Calculated properties

Within r²SCAN+rVV10, GdO(OH) [Pmn21] is found to have a ρ of 6.56 g/cm^3, an energy above the convex hull of competing phases of 62 meV atom⁻¹ and a cohesive energy E_c of 5.85 eV per atom. Within HSE06, RaCd2As2 [I4/mmm] is found to have a net magnetic moment μ of 0.0 μ_B/atom. Within r2SCAN, LiBH4 [Cc] is found to have a volume of 8 Å^3/atom. Within r2SCAN, FeNiGe [Pnma] is found to have a ρ of 8.37 g/cm^3, a cohesive energy E_c of 4.51 eV per atom and a density of states at the Fermi energy of 0.236 per eV per atom. LaHf4Zn8 [P6/mmm] was studied in r2SCAN, where its ρ equals 9.80 g/cm^3, its cohesive energy E_c equals 3.44 eV per atom and its density of states at the Fermi energy equals 0.70 per eV per atom. Within HSE06, Li5Mg2Bi3 [Imm2] is found to have a net magnetic moment μ of 0.0 μ_B/atom. Within r2SCAN, tavorite-type LiFe(PO4)F is found to have a net magnetic moment μ of 0.0 μ_B/atom. Within r2SCAN, CsScO2 [C2/c] is found to have an enthalpy of formation of -2.7 eV per atom.